DFT results

According to r²SCAN-D4//ωB97X-D3(BJ), the gas-phase ion-pair formation e⁻ + ZnMe(NHMe) → Zn(NHMe)⁺ + CH3⁻ + e⁻ (remark: not checked against measurements; a ground state's spin is unsure) has a thermochemical threshold energy at 0 K of 10.81 eV. According to r²SCAN on HSE06 geometries, Ir_Si in quartz (SiO2) (space group P3_221) (charge -3, spin 1, about C1 symmetry, nucleus: Si with 4 O at 1.56 to 1.65 Å, 3.36 Å from the atom with the most spin) (remark: the ground state is unsure) has a net spin on the atom (in its Voronoi cell) of 0.012 electrons. At the r²SCAN+rVV10 level, an unsupported c-HfO2(111) film (P-43m, 8 cation layers) (adsorbates: none, symmetry: constrained) (remark: not checked against measurements) shows an energy of the crystal that it was cut from relative to the bulk monoclinic (P21/c) phase of 152.1 meV per cation. At the r²SCAN with HSE06 band edges level, Mn on Al's site in zinc-blende AlAs (space group F-43m) (remark: such peaks were too low in GaN; this method missed its lab check on levels) shows an emission peak if radiative (electron capture at charge 0) of 1.21 eV. At the RPBE//rev-vdW-DF2 level, the reaction 1/2 [RhCl(PF3)2]2(g) + 1/4 CH3OH(g) → Rh(s) + 2 PF3(g) + 1/4 CO(g) + HCl(g) (remark: this method missed its lab check, putting depositions too far uphill) shows an electronic reaction energy of 1.27 eV, a reaction free energy with each gas at 1 bar (200 °C) of -0.82 eV, a reaction free energy with each gas at 1 bar (300 °C) of -1.20 eV and a reaction free energy with each gas at 1 bar (400 °C) of -1.57 eV. At the ωB97M-V/C-PCM//B3LYP-D4 level, the oxidation of the Si–Si bond in the silicon cluster model SiF3–Si(SiH3)3 by aqueous peracetic acid (stepwise oxidative pathway, 1 M etchant, 3 added explicit waters) (remark: this method missed its lab check) shows a Gibbs energy of the reactant complex relative to the separated reactants (25 °C) of 28.7 kJ/mol, a Gibbs energy of the first transition state relative to the separated reactants (Si-O forms and H transfer, 25 °C) of 43.7 kJ/mol, a Gibbs energy of the intermediate relative to the separated reactants (adduct, 25 °C) of 36.1 kJ/mol, a Gibbs energy of the second transition state relative to the separated reactants (Si-O forms, Si-Si breaks, O-O breaks and H transfer, 25 °C) of 59.7 kJ/mol and a Gibbs energy of the product complex relative to the separated reactants (25 °C) of -468.1 kJ/mol. At the ωB97M-V//ωB97X-D3(BJ) level, the gas-phase reaction Hf(CH3O)(MeCp)2(CH3) + Si(NH2)4 → Hf(CH3O)(MeCp)2(NH2) + Si(CH3)(NH2)3 (second reactant: a molecular model of an amino group; surface modeled: silicon nitride) (remark: another of the model's groups binds in the highest saddle, which may lie too low) shows a Eckart tunneling factor at the highest transition state (100 °C) of 1, a Eckart tunneling factor at the highest transition state (200 °C) of 1, a Eckart tunneling factor at the highest transition state (300 °C) of 1 and a Eckart tunneling factor at the highest transition state (400 °C) of 1. At the PBEsol on HSE06 geometries level, N_C-v_Si in 3C-SiC (3C polytype, charge 0, spin 3/2, about C3v symmetry, nucleus: Si with 4 C at 1.88 to 1.89 Å, 4.6 Å from the atom with the most spin, mean of 3 alike) (remark: a state with opposed spins is lower; not HSE06's ground state) shows a net spin on the atom (in its Voronoi cell) of 0.008 electrons. According to r²SCAN-D4//ωB97X-D3(BJ), the gas-phase dissociative ionization e⁻ + SiCpMe3 → SiMe3⁺ + Cp + 2 e⁻ (remark: not checked against measurements) has a thermochemical threshold energy at 0 K of 9.26 eV. According to r²SCAN with semicore states, an O atom (bonded to 2 In and 1 Ga at 1.83 to 2.11 Å) in low-density amorphous structure of InGaZnO4 at 5.24 grams per cubic centimetre (pristine, quenched model 1) (remark: such values missed their lab check; a learned potential made the glass) has a quadrupole coupling C_Q of ¹⁷O of 5.94 MHz. At the rev-vdW-DF2 level, SiCl2SiCl3 on Ni/Si-terminated NiSi(111) (remark: this method missed its lab check) shows a formation energy (against HCl(g), SiH4(g) and H2(g)) of -5.33 eV. At the ωB97M-V//r²SCAN+rVV10 level, bis(ethylcyclopentadienyl)ruthenium adsorbed on a full inhibitor layer of bis(dimethylamino)dimethylsilane (bound by SiMe2(NMe2)2 + H* → SiC4H12N* + C2H7N; 3.1 per nm²) on amorphous Ta2O5 with 4.7 OH per nm² (1.27 nm² cell) (remark: not checked against measurements; one patch of a glass that a learned potential made; the slab has a lower form) shows a molecular adsorption energy (negative if bound) of -0.74 eV. According to B2GP-PLYP-D3(BJ)//ωB97X-D3(BJ), the gas-phase dissociation BH2Ph → BHPh + H (remark: not checked against measurements) has a bond dissociation energy at 0 K of 4.44 eV. At the r²SCAN+rVV10//rev-vdW-DF2 level, the reaction Si2H6* → 2 SiH3* on Mo(110) precovered with 5.3 Cl per nm² (1.12 nm² cell) (remark: not checked against measurements; an adsorbate has partly split; it may split as it lands; the layer rearranges into a higher form than its reference, and a lower one may exist) shows a reaction energy (each species adsorbed separately) of -0.76 eV. At the ωB97M-V//ωB97X-D3(BJ) level, gaseous Rh(hfac)(CO) (name: carbonyl(hexafluoroacetylacetonato)rhodium) shows a ground-state spin multiplicity of 1. At the ωB97M-V//ωB97X-D3(BJ) level, the gas-phase reaction e + OsF → F⁺ + Os + 2e (remark: not checked against measurements; includes a large, rough spin-orbit shift) shows a thermochemical threshold energy at 0 K of 21.79 eV. At the harmonic transition-state theory on RPBE//rev-vdW-DF2 level, the reaction SiClCH3* → SiCH3* + Cl* on Si-terminated CoSi2(111) shows a log10 of the forward rate constant in s⁻¹ (200 °C) of 4.4, a log10 of the forward rate constant in s⁻¹ (300 °C) of 5.8, a log10 of the forward rate constant in s⁻¹ (400 °C) of 6.8 and a log10 of the backward rate constant in s⁻¹ (300 °C, per site at unit coverages) of 5.2. According to PBEsol, wurtzite Al0.67Sc0.33N co-doped with Mg (8.33% of cation sites) and Si (8.33% of cation sites) (relaxed lattice parameters and positions (zero stress), one Al24Sc16Si4Mg4N48 SQS, no configurational averaging) (remark: the same calculation in r2SCAN+rVV10 missed its lab check) has an electromechanical coupling kt² of 27.3 %. According to r²SCAN+rVV10, the reaction Ru(EtCp)2 → C14H17Ru* + H* (by C-H scission; Ru(EtCp)2 = bis(ethylcyclopentadienyl)ruthenium) at a full inhibitor layer of 1,3-dimethylimidazol-2-ylidene (bound by IMe → C5H7N2* + ½ H2; 3.8 per nm²) on bare Ru(0001) (1.57 nm² cell) has a Bader charge of the reacting Ru atom at the transition state of 0.09 e, a Bader charge of the reacting C atom at the transition state of -0.15 e and a Bader charge of the reacting H atom at the transition state of -0.06 e. At the rev-vdW-DF2 with spin-orbit coupling level, an AbA BcB CaC BcB stacked WSe2 multilayer (layer number N = 4) (registry given bottom first, anions in caps) (remark: not checked against measurements) shows a valence band maximum relative to the vacuum above (at Γ) of -5.025 eV, a share of the valence band maximum on layer 1 from the bottom of 5 %, a share of the valence band maximum on layer 2 from the bottom of 33 %, a share of the valence band maximum on layer 3 from the bottom of 49 %, a share of the valence band maximum on layer 4 from the bottom of 13 % and a conduction band minimum relative to the vacuum above (at 0.56 of the way from Γ to K) of -4.088 eV. At the ωB97M-V//ωB97X-D3(BJ) level, gaseous FeCl2(CO)4 (name: tetracarbonyldichloroiron) shows a Fe 3d share of the orbital emptied by vertical ionization of 75 %, a Cl 3p share of the orbital emptied by vertical ionization of 22 % and a root-mean-square radius of the orbital emptied by vertical ionization of 1.4 Å. At the harmonic transition-state theory on RPBE//rev-vdW-DF2 level, the Al(CH3)F* → Al(CH3)* + F* step on the Al-terminated γ-TiAl(110) slab shows a log10 of the forward rate constant in s⁻¹ (200 °C) of 9.4, a log10 of the forward rate constant in s⁻¹ (300 °C) of 10.0, a log10 of the forward rate constant in s⁻¹ (400 °C) of 10.5 and a log10 of the backward rate constant in s⁻¹ (300 °C, per site at unit coverages) of 12.5. At the ωB97M-V//ωB97X-D3(BJ) level, the gas-phase dissociative electron attachment e⁻ + SeMeBr → SeBr⁻ + CH3 (remark: not checked against measurements) shows a thermochemical threshold energy at 0 K of 0.13 eV. At the PBE0-D3(BJ)//ωB97X-D3(BJ) level, the gas-phase ion-pair formation e⁻ + GeMeEt → GeMe⁺ + C2H5⁻ + e⁻ (remark: not checked against measurements) shows a thermochemical threshold energy at 0 K of 9.88 eV.